reaction WF$_{6}$* + Si* → WF$_{5}$* + SiF* on the W(110) surface by rev-vdW-DF2 → W-F separation at the saddle point for the dissociating bond 2.07 Å, forming F-Si bond distance at the TS 1.99 Å, ν$_{imag}$ of the transition state (magnitude, slab frozen) 119 cm⁻¹, q$_{Bader}$(ads) at the TS -0.97 e, ZPE correction to the forward barrier -0.03 eV
cleavage of fluorine from surface-bound WO$_{2}$F, with WO$_{2}$ and F both staying adsorbed, on tetragonal WSi$_{2}$(112) terminated by silicon by rev-vdW-DF2 → W-F separation at the saddle point for the dissociating bond 2.04 Å, ν$_{imag}$ of the transition state (magnitude, slab frozen) 40 cm⁻¹, q$_{Bader}$(ads) at the TS -1.88 e, ZPE correction to the forward barrier -0.01 eV